Calculated properties

At the RPBE level, the (301) face of NaPd₆Zn₂ in P4₂/mnm shows a DFT-RPBE adsorption energy E_ads of H of -0.47 eV, an energy of adsorption of OOH (GGA-RPBE) of 3.414 eV and a H adsorption energy minus OOH adsorption energy (RPBE) of -3.88 eV.

At the RPBE level, the (001) face of BN₂Ti₄ in C2/m (slab: large) shows a DFT-RPBE adsorption energy E_ads of H of -1.221 eV.

According to RPBE, the (111) face of FeIr₇ in Fm3̄m has a DFT-RPBE adsorption energy E_ads of H of -0.42 eV, a DFT-RPBE adsorption energy E_ads of O of 0.46 eV and a hydrogen adsorption energy minus oxygen adsorption energy calculated with the RPBE functional of -0.87 eV.

At the RPBE level, the (110) surface of half-Heusler LiMgBi in F-43m shows a DFT-RPBE adsorption energy E_ads of H of 0.54 eV.

According to RPBE, the (010) face of Cu₂Ga₃Y₃ in Cmcm has a DFT-RPBE adsorption energy E_ads of H of -0.31 eV.

At the RPBE level, the (112) face of ThSi2-type Si₂Y (slab: large) shows a DFT-RPBE adsorption energy E_ads of H of 0.01 eV.

At the RPBE level, the (001) face of GeSbZr in P4/nmm shows a DFT-RPBE adsorption energy E_ads of H of 0.05 eV.

According to RPBE, the (103) face of CaCu₂Ge₂ in I4/mmm has a DFT-RPBE adsorption energy E_ads of H of 0.07 eV, an energy of adsorption of CH₃ (GGA-RPBE) of 0.82 eV and a H adsorption energy minus CH₃ adsorption energy (RPBE) of -0.75 eV.

At the RPBE level, the (100) face of As₃In₄P in P4̄3m (remark: relaxed again to a volume 8% larger than its try's) shows a DFT-RPBE adsorption energy E_ads of H of 0.33 eV.

At the RPBE level, AlBi₂In in I4̄2d (remark: relaxed again to a volume 9% larger than its try's) shows a DFT-RPBE adsorption energy E_ads of H of 0.48 eV.

At the RPBE level, the (131) surface of CrIr5 in Cmmm shows a DFT-RPBE adsorption energy E_ads of H of -0.493 eV.

At the RPBE level, the (101̄0) face of MAX-phase InNZr₂ shows a DFT-RPBE adsorption energy E_ads of H of -0.568 eV.

At the RPBE level, the (100) face of CoSb₃ skutterudite shows a DFT-RPBE adsorption energy E_ads of H of -0.08 eV, an energy of adsorption of OH (GGA-RPBE) of 0.13 eV and a H adsorption energy minus OH adsorption energy (RPBE) of -0.21 eV.

According to RPBE, the (100) face of O₂S in Aea2 has a DFT-RPBE adsorption energy E_ads of H of 0.23 eV.

According to RPBE, the (001) face of Au₁₁BaZn in C2/m has a DFT-RPBE adsorption energy E_ads of H of -0.01 eV.

According to RPBE, the (0001) face of mitrofanovite Pt₃Te₄ has a DFT-RPBE adsorption energy E_ads of H of 0.52 eV, an energy of adsorption of OOH (GGA-RPBE) of 4.291 eV and a H adsorption energy minus OOH adsorption energy (RPBE) of -3.77 eV.

According to RPBE, CSi₃Ti₅ in P6₃/mcm (remark: −0.57 eV and −0.60 eV on other faces) has a DFT-RPBE adsorption energy E_ads of H of -0.81 eV.

According to RPBE, the (010) surface of FePd5 in Cmmm has a DFT-RPBE adsorption energy E_ads of H of -0.30 eV, a DFT-RPBE adsorption energy E_ads of S of -1.543 eV and a hydrogen adsorption energy minus sulfur adsorption energy calculated with the RPBE functional of 1.25 eV.

According to RPBE, the (012) face of Ni₃PdSi₄ in P2₁/m has a DFT-RPBE adsorption energy E_ads of H of -0.467 eV, an energy of adsorption of CO (GGA-RPBE) of -0.56 eV and a H adsorption energy minus CO adsorption energy (RPBE) of 0.09 eV.

According to RPBE, Al₂Pd₅Pt₅ in C2/m has a DFT-RPBE adsorption energy E_ads of H of -0.458 eV, an energy of adsorption of CO (GGA-RPBE) of -1.57 eV and a H adsorption energy minus CO adsorption energy (RPBE) of 1.11 eV.

According to RPBE, the (110) face of Ag₂GeMgS₄ in I4̄ has a DFT-RPBE adsorption energy E_ads of H of 0.59 eV.

According to RPBE, the (211) face of Ge₂Hf₃ in P4/mbm has a DFT-RPBE adsorption energy E_ads of H of -1.15 eV, a DFT-RPBE adsorption energy E_ads of Cl of -2.51 eV and a hydrogen adsorption energy minus chlorine adsorption energy calculated with the RPBE functional of 1.36 eV.

According to RPBE, the (110) face of AsCu₃S₄ in P4̄3m has a DFT-RPBE adsorption energy E_ads of H of -0.41 eV, a DFT-RPBE adsorption energy E_ads of Cl of 0.37 eV and a hydrogen adsorption energy minus chlorine adsorption energy calculated with the RPBE functional of -0.78 eV.

According to RPBE, the (111) face of L12 MnPt₃ in Pm3̄m (slab: large) has a DFT-RPBE adsorption energy E_ads of H of -0.382 eV, an energy of adsorption of CO (GGA-RPBE) of -1.47 eV and a H adsorption energy minus CO adsorption energy (RPBE) of 1.09 eV.

At the RPBE level, the (102) surface of Mg2AgIn in P4/mmm (remark: relaxed again to a volume 8% larger than its try's) shows a DFT-RPBE adsorption energy E_ads of H of 0.12 eV, an energy of adsorption of CO (GGA-RPBE) of -0.19 eV and a H adsorption energy minus CO adsorption energy (RPBE) of 0.31 eV.

According to RPBE, the (100) face of InMg₃N in Pm3̄m has a DFT-RPBE adsorption energy E_ads of H of -0.29 eV.

According to RPBE, GeSc₃Se₂ in Immm has a DFT-RPBE adsorption energy E_ads of H of 0.30 eV.

According to RPBE, the (100) surface of Ni2SiO4 in Fd-3m has a DFT-RPBE adsorption energy E_ads of H of -0.30 eV.

At the RPBE level, the (103) face of CuTi₂ in I4/mmm (slab: large) shows a DFT-RPBE adsorption energy E_ads of H of -1.03 eV.

According to RPBE, the (111) face of HfMoZn₄ in F4̄3m has a DFT-RPBE adsorption energy E_ads of H of -0.79 eV, a DFT-RPBE adsorption energy E_ads of S of -2.91 eV and a hydrogen adsorption energy minus sulfur adsorption energy calculated with the RPBE functional of 2.12 eV.

According to RPBE, the (010) face of Cu₃Mg₉Sr in C2/m has a DFT-RPBE adsorption energy E_ads of H of -0.21 eV.

According to RPBE, the (100) surface of YNi4Zn8 in I4/mmm has a DFT-RPBE adsorption energy E_ads of H of -0.27 eV, an energy of adsorption of CO (GGA-RPBE) of -1.166 eV and a H adsorption energy minus CO adsorption energy (RPBE) of 0.90 eV.